First-principles data

Compound & Symmetry & Theory & net magnetic moment μ [μ_B/atom] \\
\hline
hafnium aluminum germanide (Hf2AlGe2) & P-3m1 & r2SCAN & 0.0 \\
rubidium gallium selenide (RbGaSe2) & C2 & r2SCAN & 0.0 \\
cesium zinc telluride (Cs2Zn2Te5) & C2/m & r2SCAN+rVV10 & 0.0 \\
hafnium oxide (Hf2O) & Pnnm & r2SCAN & 0.0 \\
Tl4IBr3 & Im-3m & r2SCAN+rVV10 & 0.0 \\
yttrium rhodium hydride (YRh3H) & Pm-3m & r2SCAN & 0.0 \\
titanium tungsten phosphide (TiWP2) & P63/mmc & PBEsol & 0.0 \\
rubidium potassium sulfide (RbK3S6) & Cm & r2SCAN+rVV10 & 0.0 \\
sodium mercury fluoride (Na2HgF4) & Pnma & r2SCAN & 0.0 \\
Au-Cd compound Au5Cd & Cmmm & r2SCAN & 0.0 \\
calcium platinum hydride (CaPtH3) & Pm-3m & PBE & 0.0 \\
BeZnB2O5 & P21/c & r2SCAN & 0.0 \\